According to PBEsol, La4NiAl3 (Pmm2) has a density of states within about 0.2 eV of the Fermi level of 1.081 states/eV per atom.
According to HSE12s+SOC, the Lu-Cu-Sn compound LuCuSn (P6₃/mmc) has a density of states within about 0.2 eV of the Fermi level of 0.227 states/eV per atom.
According to MS-B86bl, niobium titanium aluminum boride (NbTi₂AlB) (P4/mmm) has a density of states within about 0.2 eV of the Fermi level of 0.588 states/eV per atom.
At the r2SCAN+rVV10 level, ZrMoSe3Te (P3m1) shows a density of states within about 0.2 eV of the Fermi level of 0.234 states/eV per atom.